With PBEsol, we obtain for Au2CaSiS4 in #31 an electron effective mass of 0.36 m_e.
With PET-OMat-S (machine-learned potential), we obtain for WCoCu in #44 a compression modulus of 227 GPa.
Calculations on Te in #152 (under +1.5% shear between [0001] and [1-100]) with vdW-DF3-opt1 (remark: doubtful: it relaxed to a cell whose proportions differ from the given one's by over 8%) yield a lowest Γ-point phonon frequency excluding acoustic modes (imaginary reported as negative) of 79.88 cm-1.
With PET-MAD-S 1.6 (machine-learned potential), we obtain for MgZr3 in #139 (-1.5% (001) biaxial strain) a lowest Γ-point phonon frequency excluding acoustic modes (imaginary reported as negative) of 59.53 cm-1.